fourth transition state in the aqueous cleavage of the B-N bond of B(NH2)(OH)-NHB(NH2)2 (a cluster model of boron nitride) by water, 3 further explicit waters, in pure water, associative path; at this point: H transfer by ωB97M-V/SMD//B3LYP-D4 -> Wiberg index of the scissile B–N bond to the leaving group 0.56, IAO partial charge of the central B 0.85 e, IAO partial charge of the leaving nitrogen atom -0.73 e
(111) face of TiN with NH filling all positions of the missing next nitrogen layer, O atom (bonded to 2 O, and to Ti of the surface) of intact adsorbed O3, surface coverage 1.08 nm⁻² by r2SCAN on r2SCAN+rVV10 geometries (remark: an idealized termination; at best metastable, as a reacted form is lower; a bond of the surface opens) -> O Bader charge (ground state) -0.16 e, Bader charge on O in the core-hole state, including the charge of the hole -0.13 e, Bader electrons gained by the adsorbate upon core-hole creation (overestimates the charge transfer) 0.84
triclinic ordered GeSe0.25S0.75 [P-1, No. 2], As replacing S, ordered alloy, Wyckoff position 2i, coordinated by 3 Ge at an average distance of 2.44 Å by hybrid DFT (HSE06) (remark: a charge may not be stable; not checked against measurements) -> PL band width W(300 K) for electron capture by the 0 state 0.24 eV
Ca-doped wurtzite ZnO with Ca on 50% of cation sites, zero external stress, random alloy modelled by one Zn24Ca24O48 SQS, no domain walls by DFT (LDA) (remark: not checked against measurements) -> elastic stiffness C11 154 GPa, elastic stiffness C12 118 GPa, elastic stiffness C13 87 GPa, elastic stiffness C33 100 GPa, elastic stiffness C44 46 GPa